DFT results

[HSE] wurtzite gallium nitride (P6₃mc, No. 186), Be_Ga-P_N complex, charge 0, spin 1/2, about Cs symmetry, nucleus: Ga with 3 N at 1.92 to 1.94 Å and 1 P at 2.24 Å, 2.24 Å from the atom with the most spin, mean of 2 alike (remark: the sign means little, as η is near 1): quadrupole coupling eQVzz/h of ⁶⁹Ga = -7.30 MHz, field-gradient asymmetry η = 0.98
[r²SCAN] cubic diamond (carbon), Be_C-Vac_C complex, M_tot = 1 μ_B at q = -1, M_tot = 2 μ_B at q = -2 (remark: this method missed its lab check): transition level above valence band (-1/-2) = 2.32 eV, transition level below conduction band (-1/-2) = 2.04 eV
[optB86b-vdW] bilayer of ZrSSe (S-Zr-Se from the bottom) on GaSe sliding from AbbA BcA to AbbA CaB stacking, stacking listed bottom to top, anions in uppercase, layers strained to a common in-plane lattice constant (remark: not checked against measurements): lattice constant = 3.741 Å, change in the electrostatic potential step (vacuum above minus below) = 52.9 mV, switchable 2D polarization (half the magnitude of the change in the vertical dipole per area) = 0.234 pC/m
[r²SCAN+rVV10] rutile-phase TiO₂ containing 2 La in place of Ti and 1 vacant O site per 8 formula units, most stable candidate in the search, (101) layer of P1 symmetry locked in plane to the MoO₂ lattice (remark: not checked against measurements; the rutile cell is probably only metastable; the rutile cell is partly reconstructed; for one orientation of the dopants; the film keeps a shear from its dopants' order): strain imposed on the film's plane through the basal lattice constant (positive if tensile) = -2.82 %, strain imposed on the film's plane through lattice constant c (positive if tensile) = -9.96 %